Calculated properties

We ran r2SCAN+rVV10 with HSE06 band edges on Fm-3m Ir(100) on I41/amd HfSiO4(101) (remark: this method failed a lab check: a barrier's change between two metals on one substrate) and found that its Schottky barrier Φn is 4.02 eV and its Schottky barrier Φp is 3.27 eV. We ran r2SCAN+rVV10 with HSE06 band edges on monolayer GaSe on Au(110) (remark: this method failed a lab check: a barrier's change between two contacts, against spectra) and found that its Schottky barrier Φn is 0.809 eV and its Schottky barrier Φp is 2.18 eV. We ran r2SCAN+rVV10 with HSE06 band edges on P-3m1 MgBr2(0001) on Pnma Ca2GeO4(100) and found that its Ev(film) - Ev(substrate) is -2.16 eV and its Ec(film) - Ec(substrate) is -2.15 eV. We ran r2SCAN+rVV10 with HSE06 band edges on the VSe2–ML MoSe2 interface (remark: this method failed a lab check: a barrier's change between two contacts, against spectra) and found that its Schottky barrier Φn is 1.21 eV and its Schottky barrier Φp is 0.591 eV. When Pnma LaInO3(100) on Pm-3m ScF3(110) is calculated with r2SCAN+rVV10, the work per unit area to separate the interface into two free surfaces is 2.12 J/m2, the minimum atom–atom distance between film and substrate is 1.98 Å and the interface dipole Δ is -2.44 eV. We ran DFT (r2SCAN) on a (001) slab of monoclinic Ta2N3F [No. 12] and found that its ionization potential (IP) is 6.84 eV. When hexagonal LaSeF (10-10)/orthorhombic Sb2Se3 (100) is calculated with r2SCAN+rVV10, the work per unit area to separate the interface into two free surfaces is 0.199 J/m2, the minimum atom–atom distance between film and substrate is 2.71 Å and the interface dipole Δ is 0.178 eV. When tetragonal MnIr (112)/rhombohedral LaAlO3 (11-20) is calculated with r2SCAN+rVV10, the minimum atom–atom distance between film and substrate is 1.83 Å and the interface dipole Δ is 0.0465 eV. When the antifluorite K2S (110)/rhombohedral KPrS2 (10-14) heterojunction is calculated with r2SCAN+rVV10 with HSE06 band edges (remark: 4f levels left out), the Ev(film) - Ev(substrate) is 0.0464 eV and the Ec(film) - Ec(substrate) is 0.326 eV. When InAs0.3125P0.6875/Hg0.3125Zn0.6875Te on InAs(110) is calculated with HSE06 + spin-orbit coupling, the Ev(first layer) - Ev(second layer) is -0.425 eV, the computed bandgap of the first layer is 0.671 eV and the computed bandgap of the second layer is 1.12 eV. When the (331) surface of Er2Ir6B [Fm-3m] is calculated with DFT (PBEsol), the surface formation energy is 2.77 J/m2. When Cc BiScO3(010) on Fd-3m Ge(110) is calculated with r2SCAN+rVV10 with HSE06 band edges, the Ev(film) - Ev(substrate) is -3.07 eV and the Ec(film) - Ec(substrate) is -0.156 eV. When Fm-3m SrCl2(111) on P3121 GeO2(10-10) is calculated with r2SCAN+rVV10, the minimum atom–atom distance between film and substrate is 2.17 Å and the interface dipole Δ is -0.413 eV. When rutile-type IrO2 (100)/cubic ZnS (110) is calculated with r2SCAN+rVV10 (remark: this method failed a lab check: work of separation), the work per unit area to separate the interface into two free surfaces is 1.12 J/m2. We ran r2SCAN+rVV10 on B1 KI (100)/tetragonal Ca2ZnN2 (001) and found that its work per unit area to separate the interface into two free surfaces is 0.337 J/m2, its minimum atom–atom distance between film and substrate is 3.04 Å and its interface dipole Δ is 0.452 eV. We ran DFT (r2SCAN) on a (10-13) slab of trigonal MgZr3N [No. 156] and found that its surface formation energy is 1.46 J/m2.